formula & symmetry & system & method & volume [Å³/atom] \\
\hline
RuNiSrGe2 & I-4m2 & +3% biaxial strain parallel to (001) & DFT-PBEsol & 18 \\